* In2 S1 Te2 [Imm2]: r2SCAN+rVV10 and r2SCAN (remark: signs depend on the cell's orientation) piezoelectric stress coefficient (e15) -0.05 C/m², piezoelectric stress coefficient (e24) 0.40 C/m², piezoelectric stress coefficient (e31) 0.01 C/m², piezoelectric stress coefficient (e32) 0.15 C/m², piezoelectric stress coefficient (e33) 0.12 C/m²
* Cu1 S7 Si1 Y3 [P6_3]: DFT-r2SCAN (remark: signs depend on the cell's orientation) piezoelectric stress coefficient (e14) -0.08 C/m², piezoelectric stress coefficient (e15) -0.28 C/m², piezoelectric stress coefficient (e31) -0.42 C/m², piezoelectric stress coefficient (e33) 1.52 C/m²
* TaO(PO4) [Cc]: DFT-r2SCAN (remark: signs depend on the cell's orientation) piezoelectric stress coefficient (e11) 0.10 C/m², piezoelectric stress coefficient (e12) -0.30 C/m², piezoelectric stress coefficient (e13) 4.03 C/m², piezoelectric stress coefficient (e15) 3.13 C/m², piezoelectric stress coefficient (e24) 0.00 C/m², piezoelectric stress coefficient (e26) -0.01 C/m²
* Mn1 Se1 Te4 Zn4 [I-4]: r2SCAN+rVV10 and PBEsol+U (remark: signs depend on the cell's orientation) piezoelectric stress coefficient (e14) -0.03 C/m², piezoelectric stress coefficient (e15) -0.02 C/m², piezoelectric stress coefficient (e31) -0.01 C/m², piezoelectric stress coefficient (e36) -0.03 C/m²
* Al1 Cu1 Ge1 Se4 [I-4]: DFT-r2SCAN (remark: signs depend on the cell's orientation) piezoelectric stress coefficient (e14) 0.05 C/m², piezoelectric stress coefficient (e15) 0.05 C/m², piezoelectric stress coefficient (e31) 0.02 C/m², piezoelectric stress coefficient (e36) 0.09 C/m²
* Cr1 O24 P6 Ta3 [R3]: r2SCAN+U and HSE06 (remark: signs depend on the cell's orientation) piezoelectric stress coefficient (e11) 0.01 C/m², piezoelectric stress coefficient (e14) 0.05 C/m², piezoelectric stress coefficient (e15) 0.10 C/m², piezoelectric stress coefficient (e22) 0.07 C/m², piezoelectric stress coefficient (e31) 0.05 C/m², piezoelectric stress coefficient (e33) -0.02 C/m²
* As1 La1 Sr1 Te1 [R3m]: r2SCAN+rVV10 and r2SCAN (remark: signs depend on the cell's orientation) piezoelectric stress coefficient (e15) -0.16 C/m², piezoelectric stress coefficient (e22) 0.09 C/m², piezoelectric stress coefficient (e31) -0.06 C/m², piezoelectric stress coefficient (e33) 0.08 C/m²
* GaAl3P4 [P-43m]: DFT-r2SCAN (remark: signs depend on the cell's orientation) piezoelectric stress coefficient (e14) -0.03 C/m²
* LiNdTi2O6 [Pmc21]: DFT-r2SCAN (remark: signs depend on the cell's orientation) piezoelectric stress coefficient (e15) -1.50 C/m², piezoelectric stress coefficient (e24) -2.97 C/m², piezoelectric stress coefficient (e31) -0.26 C/m², piezoelectric stress coefficient (e32) -1.16 C/m², piezoelectric stress coefficient (e33) -3.77 C/m²
* In4 S4 Si1 [Cc]: r2SCAN+rVV10 and r2SCAN (remark: signs depend on the cell's orientation) piezoelectric stress coefficient (e11) -0.36 C/m², piezoelectric stress coefficient (e12) 0.04 C/m², piezoelectric stress coefficient (e13) 0.05 C/m², piezoelectric stress coefficient (e15) -0.40 C/m², piezoelectric stress coefficient (e24) -0.25 C/m², piezoelectric stress coefficient (e26) -0.06 C/m²
* In1 Pd2 Sb1 Zr2 [I-42d]: DFT-r2SCAN (remark: signs depend on the cell's orientation) piezoelectric stress coefficient (e14) -0.10 C/m², piezoelectric stress coefficient (e36) -0.09 C/m²
* Bi1 P2 S6 Tl1 [P2_1]: DFT-r2SCAN (remark: signs depend on the cell's orientation) piezoelectric stress coefficient (e14) -0.09 C/m², piezoelectric stress coefficient (e16) 0.45 C/m², piezoelectric stress coefficient (e21) 0.65 C/m², piezoelectric stress coefficient (e22) 1.13 C/m², piezoelectric stress coefficient (e23) 0.21 C/m², piezoelectric stress coefficient (e25) -0.03 C/m²
* GeI2 [P63mc]: r2SCAN+rVV10 and r2SCAN (remark: signs depend on the cell's orientation) piezoelectric stress coefficient (e15) 0.19 C/m², piezoelectric stress coefficient (e31) 0.01 C/m², piezoelectric stress coefficient (e33) 0.01 C/m²
* Mg1 O6 V3 [P1]: r2SCAN+U and HSE06 (remark: signs depend on the cell's orientation) piezoelectric stress coefficient (e31) 0.28 C/m², piezoelectric stress coefficient (e32) 0.98 C/m², piezoelectric stress coefficient (e33) 0.66 C/m², piezoelectric stress coefficient (e34) 0.03 C/m², piezoelectric stress coefficient (e35) -0.52 C/m², piezoelectric stress coefficient (e36) 0.07 C/m²
* Ba2 In1 S5 Sc1 [Cmc2_1]: r2SCAN+rVV10 and r2SCAN (remark: signs depend on the cell's orientation) piezoelectric stress coefficient (e15) 0.02 C/m², piezoelectric stress coefficient (e24) 0.11 C/m², piezoelectric stress coefficient (e31) -0.04 C/m², piezoelectric stress coefficient (e32) 0.25 C/m², piezoelectric stress coefficient (e33) 0.23 C/m²
* As3 Ga4 P1 [P-43m]: DFT-r2SCAN (remark: signs depend on the cell's orientation) piezoelectric stress coefficient (e14) 0.22 C/m²
* 18H-SiC [P3m1]: DFT-r2SCAN (remark: signs depend on the cell's orientation) piezoelectric stress coefficient (e15) 0.02 C/m², piezoelectric stress coefficient (e22) 0.00 C/m², piezoelectric stress coefficient (e31) -0.03 C/m², piezoelectric stress coefficient (e33) 0.09 C/m²
* In1 Sb1 Se1 [Cm]: r2SCAN+rVV10 and r2SCAN (remark: signs depend on the cell's orientation) piezoelectric stress coefficient (e11) -0.13 C/m², piezoelectric stress coefficient (e12) 0.05 C/m², piezoelectric stress coefficient (e13) 0.00 C/m², piezoelectric stress coefficient (e15) -0.27 C/m², piezoelectric stress coefficient (e24) -0.52 C/m², piezoelectric stress coefficient (e26) -0.14 C/m²
* Ag1 Ga1 Mg1 Te3 [Cm]: r2SCAN+rVV10 and r2SCAN (remark: signs depend on the cell's orientation) piezoelectric stress coefficient (e31) 0.03 C/m², piezoelectric stress coefficient (e32) 0.00 C/m², piezoelectric stress coefficient (e33) -0.08 C/m², piezoelectric stress coefficient (e35) -0.04 C/m²
* Al1 S6 Y3 [Cmc2_1]: DFT-r2SCAN (remark: signs depend on the cell's orientation) piezoelectric stress coefficient (e15) 0.07 C/m², piezoelectric stress coefficient (e24) 0.00 C/m², piezoelectric stress coefficient (e31) -0.09 C/m², piezoelectric stress coefficient (e32) -0.21 C/m², piezoelectric stress coefficient (e33) 0.05 C/m²
* Ag1 Al5 S8 [F-43m]: DFT-r2SCAN (remark: signs depend on the cell's orientation) piezoelectric stress coefficient (e14) -0.20 C/m²
* SrCaB5O9Cl·H2O [P1]: DFT-r2SCAN (remark: signs depend on the cell's orientation) piezoelectric stress coefficient (e11) -0.31 C/m², piezoelectric stress coefficient (e12) -0.03 C/m², piezoelectric stress coefficient (e13) -0.24 C/m², piezoelectric stress coefficient (e14) -0.16 C/m², piezoelectric stress coefficient (e15) -0.06 C/m², piezoelectric stress coefficient (e16) 0.13 C/m²
* SrMg2Ga2N4 [Cm]: DFT-r2SCAN (remark: signs depend on the cell's orientation) piezoelectric stress coefficient (e31) -0.24 C/m², piezoelectric stress coefficient (e32) -0.30 C/m², piezoelectric stress coefficient (e33) 0.62 C/m², piezoelectric stress coefficient (e35) -0.22 C/m²
* TeSe3O9 [Cc]: DFT-r2SCAN (remark: signs depend on the cell's orientation) piezoelectric stress coefficient (e11) -1.14 C/m², piezoelectric stress coefficient (e12) -0.35 C/m², piezoelectric stress coefficient (e13) -0.09 C/m², piezoelectric stress coefficient (e15) -0.14 C/m², piezoelectric stress coefficient (e24) 0.14 C/m², piezoelectric stress coefficient (e26) -0.40 C/m²